{"formula": "baddeleyite-type HfO2", "case": "N_O defect, charge -1, on the O site with 4 Hf at 2.14 to 2.25 Å, atom: Hf with 6 O at 2.06 to 2.26 Å and 1 N at 2.12 Å, 2.1 Å from the defect", "xc": "r²SCAN ΔSCF", "remark": "such values missed their lab check, which had only other elements; the frozen core may make Hf's shifts 10 to 20% too large", "Hf 4f core-level shift (CLS) referenced to the ideal bulk crystal [eV]": -0.63, "initial-state Hf 4f binding-energy shift with respect to the pristine crystal [eV]": -0.52, "final-state contribution to the Hf 4f core-level shift relative to the perfect crystal [eV]": -0.11}
{"formula": "m-HfO2(010) with TiN(001) top and bottom electrodes", "case": "Hf atom (bonded to 6 O at 2.02 to 2.22 Å and 1 N at 2.59 Å; bonded to the added O; 2.6 Å into the monoclinic HfO2(010) from the electrode's outer plane) at interstitial O (2.1 Å into the monoclinic HfO2(010) from the electrode's outer plane) in a stack", "xc": "r²SCAN ΔSCF", "remark": "atoms' shifts narrowly missed their lab check; one small model of the interface; the stack has a lower, rebuilt form; includes a wider rearrangement of the stack; atoms move off their sites; without the defect, a final state screened by an electron from the metal, up to 1 eV under the poorly screened one; a final state screened by an electron from the metal, up to 1 eV under the poorly screened one; the frozen core made Hf's shifts 21% too large in test molecules", "defect-induced shift in the Hf 4f binding energy of the same atom [eV]": 0.14}
{"formula": "interface model of orthorhombic Hf0.5Zr0.5O2(100) on a-SiO2", "case": "Hf atom (bonded to 6 O at 1.93 to 2.31 Å; 2.0 Å from the defect's centre; 1.4 Å into the orthorhombic Hf0.5Zr0.5O2 from the interface) at an O vacancy (charge 0; 1.8 Å into the orthorhombic Hf0.5Zr0.5O2 from the interface) in a stack", "xc": "PBEsol ΔSCF on HSE06 geometries", "remark": "atoms' shifts narrowly missed their lab check; one small model of the interface; the alloy is an ordered stand-in; the frozen core made Hf's shifts 21% too large in test molecules", "core-level Hf 4f binding-energy shift (relative to the mean line inside the orthorhombic Hf0.5Zr0.5O2 without the defect) [eV]": -0.53, "initial-state part of the Hf 4f shift (relative to the mean line inside the orthorhombic Hf0.5Zr0.5O2 without the defect) [eV]": -0.18, "core-hole screening contribution to the Hf 4f BE shift, referenced to the average over interior sites of defect-free o-Hf0.5Zr0.5O2 [eV]": -0.35}
{"formula": "ordered Hf0.5Zr0.5O2", "sg": "#7", "case": "Al_Hf defect, polar orthorhombic phase, Hf and Zr in alternate (001) planes, charge -1, atom: Hf with 7 O at 2.01 to 2.29 Å, 3.7 Å from the defect", "xc": "PBEsol ΔSCF on r²SCAN geometries", "remark": "such values missed their lab check, which had only other elements; the frozen core may make Hf's shifts 10 to 20% too large", "Hf 4f core-level shift (CLS) referenced to the ideal bulk crystal [eV]": -0.36}
{"formula": "amorphous HfO2 on amorphous In2O3", "case": "Hf atom (bonded to 6 O at 2.02 to 2.43 Å and 1 F at 2.09 Å; bonded to the added F; 0.7 Å into the amorphous HfO2 from the interface) at an O vacancy with added 2 F (charge 0; 0.8 Å into the amorphous In2O3 from the interface) in a stack", "xc": "r²SCAN ΔSCF on HSE06 geometries", "remark": "atoms' shifts narrowly missed their lab check; one small model of the interface; the frozen core made Hf's shifts 21% too large in test molecules", "defect-induced shift in the Hf 4f binding energy of the same atom [eV]": 0.26}
{"formula": "HfO2 (monoclinic, (001) orientation) on SiO2 (amorphous)", "case": "Hf atom (bonded to 1 H at 2.00 Å and 7 O at 2.06 to 2.31 Å; bonded to the added H; 4.1 Å into the monoclinic HfO2 from the interface) at interstitial H (charge -1; 4.5 Å into the monoclinic HfO2 from the interface) in a stack", "xc": "r²SCAN ΔSCF on HSE06 geometries", "remark": "atoms' shifts narrowly missed their lab check; one small model of the interface; the frozen core made Hf's shifts 21% too large in test molecules", "defect-induced shift in the Hf 4f binding energy of the same atom [eV]": -0.50}